crystal, symmetry, case, functional, result
chromium telluride Cr3Te4, "I-43m, cubic", -, r²SCAN, formation energy per atom -0.40 eV per atom
molybdenum nitride Mo11N16, "R-3m, rhombohedral", -, r²SCAN, mass density 7.90 g/cm3; cohesive energy 5.60 eV per atom; density of states at the Fermi energy 0.29 per eV per atom
Lu7As3Se6, P-31m, -, r²SCAN, magnetic moment 0.00 Bohr magnetons per atom
KBTeO5, Pna21, (210) surface, r²SCAN, surface formation energy 0.94 J/m^2
Sr6Si2O9Te, "Fm-3m, cubic", (110) face, r²SCAN, surface formation energy 0.99 J/m^2
RbTa3Mo6Si18N36, "Amm2, orthorhombic", -, r²SCAN, magnetic moment 0.00 Bohr magnetons per atom
strontium zinc arsenide SrZn2As2, "P-3m1, trigonal", -, r²SCAN, formation energy per atom -0.81 eV per atom
Cs3PO4, P213, -, r²SCAN, magnetic moment 0.00 Bohr magnetons per atom
Li4Ca4Si2S5, "P-3m1, trigonal", -, HSE, theoretical E_gap 1.03 eV
ThSnSe3, Cmcm, -, r2SCAN+rVV10, volume 27.6 Å³/atom
strontium silver arsenide Sr4Ag3As4, "P63/mmc, hexagonal", "neutral vacant strontium site, at the Sr-rich extreme", GGA-PBEsol, E_f 4.16 eV
Ca6GeAsN2, "P42/mnm, tetragonal", -, r²SCAN, magnetic moment 0.00 Bohr magnetons per atom
PbCd2Zn4In8Se20, "P1, triclinic", -, r2SCAN+rVV10, volume 27.3 Å³/atom
SnSiI8, P213, (111) surface, r2SCAN+rVV10, surface formation energy 0.12 J/m^2
cesium nickel germanide Cs2Ni33Ge15, "P4/mmm, tetragonal", -, r2SCAN+rVV10, mass density 8.35 g/cm3; E_hull (compound itself excluded from the hull) 66 meV per atom; cohesive energy 4.70 eV per atom; density of states at the Fermi energy 0.36 per eV per atom
cesium aluminum hafnium nitride CsAl2Hf4N3, "P-3, trigonal", (0001) face, r2SCAN+rVV10, work function 1.88 eV
NaLu6Pt7 intermetallic, "R-3, rhombohedral", -, MS2, volume 19.2 Å³/atom
Sr8Bi3SbTe2, "C2, monoclinic", -, r2SCAN+rVV10, shear modulus 22 GPa; modulus of elasticity 54 GPa
Sc4Zr6C8SCl3, "P-3m1, trigonal", -, r²SCAN, mass density 4.69 g/cm3; E_hull (compound itself excluded from the hull) 98 meV per atom; cohesive energy 6.63 eV per atom; density of states at the Fermi energy 0.15 per eV per atom
rubidium osmium oxide Rb2OsO5, "Pnma, orthorhombic", -, r²SCAN, shear modulus 14 GPa; modulus of elasticity 34 GPa
vanadium phosphide V3P, "P42/n, tetragonal", -, r²SCAN, magnetic moment 0.00 Bohr magnetons per atom
high-temperature Na2Ti3Cl8, -, "neutral vacant titanium site, at the Ti-rich extreme", r2SCAN+U, E_f 2.17 eV
CsCa3SiAs, "P-421m, tetragonal", -, r²SCAN, shear modulus 11 GPa; modulus of elasticity 29 GPa
Zn2PI, "I-42d, tetragonal", -, r²SCAN, formation energy per atom -0.46 eV per atom
vanadium chromium carbide VCrC2, "R-3m, rhombohedral", (10-14) face, r²SCAN, r²SCAN adsorption energy E_ads of molecularly adsorbed H2 -0.09 eV
Ti2TaC2Bi, P63/mmc, (0001) surface, r²SCAN, surface formation energy 0.51 J/m^2
YPt5Si, P4/mmm, (001) surface, r²SCAN, surface formation energy 1.83 J/m^2
Pt2Ag3 intermetallic, "R-3m, rhombohedral", -, r²SCAN, magnetic moment 0.00 Bohr magnetons per atom
LiGdHg7Zn7Se8S8, "Cm, monoclinic", (010) face, r2SCAN+rVV10, surface formation energy 0.57 J/m^2
Li2Ba2AgAsTe2, "P-3m1, trigonal", -, r2SCAN+rVV10, B0 38 GPa
SmMnSb2, P4/nmm, -, r²SCAN, shear modulus 43 GPa; modulus of elasticity 106 GPa
Mg18GeSe6S13, "R-3, rhombohedral", -, a fit to the RPA's screening (on r2SCAN's bands), screening parameter μ 1.25 Å⁻¹